Computed values

gas-phase protolysis transition state [Ti(CH3)Cl3···(CH3)3CNH2]‡ leading to Ti((CH3)3CNH)(CH3)Cl2 + HCl, singlet PES; ωB97X-D3(BJ); bond-forming H···Cl distance 1.46 Å; Mayer bond index for the forming H-Cl bond 0.68